Simulation summary

GGA-PBE predicts that VPt3 (Pm-3m) has a density of states within about 0.2 eV of the Fermi energy of 1.123 states/eV per atom, a DOS spin polarization near E$_{F}$ of 74.31 % and a max. atomic spin moment m$_{s}$ of 1.442 μ_B. Experimentally, VPt3 (phase not stated) has an ordered moment of 1 μB (for V, 1.7 K, atomically ordered).
GGA-PBEsol gives a (001) film of WGeSi (about 12 Å thick ({101} on the underlying tetragonal axes), with Ti for the outermost Ge) a density of states within about 0.2 eV of the Fermi energy of 0.724 states/eV per atom.
GGA-PBE predicts that the (001) facet of Pd$_{4}$Se (P$\bar{4}$2$_{1}$c, #114) (8.5 Å thick) has a density of states within about 0.2 eV of the Fermi energy of 0.716 states/eV per atom.
GGA-PBEsol gives a (001) surface slab of TiMo (approximately 10 Å thick, {211} in cubic notation) a density of states within about 0.2 eV of the Fermi energy of 1.338 states/eV per atom.
revPBE predicts that the (100) surface of Co2ZrSi2 (I4/mmm) (5.6 Å film) has a density of states within about 0.2 eV of the Fermi energy of 1.075 states/eV per atom.
GGA-PBEsol predicts that the (001) surface of fcc La (Fm-3m) (20.6 Å film) has a density of states within about 0.2 eV of the Fermi energy of 1.618 states/eV per atom.
GGA-PBE gives the (100) facet of La$_{2}$Sb (I4/mmm, #139) (4.7 Å thick) a density of states within about 0.2 eV of the Fermi energy of 1.922 states/eV per atom.
GGA-PBE gives the (010) facet of CoNiGeSi (Pmn2$_{1}$, #31) (5.3 Å thick) a density of states within about 0.2 eV of the Fermi energy of 1.044 states/eV per atom.
PW91 gives the (010) facet of MnP-type PtSi (7.3 Å thick) a density of states within about 0.2 eV of the Fermi energy of 0.385 states/eV per atom.
GGA-PBEsol gives a (110) film of NiPt (about 12 Å thick ({100} on the underlying cubic axes), with Si for the outermost Pt) a density of states within about 0.2 eV of the Fermi energy of 1.189 states/eV per atom, a DOS spin polarization near E$_{F}$ of -36.71 % and a max. atomic spin moment m$_{s}$ of 0.538 μ_B.
GGA-PBE predicts that Ca$_{2}$N (R$\bar{3}$m, #166) has a density of states within about 0.2 eV of the Fermi energy of 0.303 states/eV per atom and a ⟨v$_{F}$⟩ of 4.597 10⁵ m/s.
PBE+D3 predicts that an ultrathin sheet of La$_{2}$PI$_{2}$ (P$\bar{3}$m1, #164) (1-layer) has a density of states within about 0.2 eV of the Fermi energy of 0.362 states/eV per atom.
DFT-LDA gives the (100) facet of MnP-type CrP (Pnma, #62) (10.7 Å thick) (remark: doubtful) a density of states within about 0.2 eV of the Fermi energy of 0.967 states/eV per atom, a DOS spin polarization near E$_{F}$ of -8.49 % and a max. atomic spin moment m$_{s}$ of 1.212 μ_B.
GGA-PBE predicts that the (100) surface of VMnP (P4/nmm) (3.5 Å film) has a density of states within about 0.2 eV of the Fermi energy of 1.136 states/eV per atom, a DOS spin polarization near E$_{F}$ of -14.69 % and a max. atomic spin moment m$_{s}$ of 3.184 μ_B.
r2SCAN meta-GGA predicts that the (111) facet of TaRu$_{3}$ (Pm$\bar{3}$m, #221) (4.5 Å thick) has a density of states within about 0.2 eV of the Fermi energy of 1.095 states/eV per atom.
GGA-PBEsol gives 3C-Ag a density of states within about 0.2 eV of the Fermi energy of 0.263 states/eV per atom and a ⟨v$_{F}$⟩ of 14.19 10⁵ m/s.